gallium selenide Ga2Se in P2_1/c by r2SCAN+rVV10 -> magnetic moment 0.00 μB/atom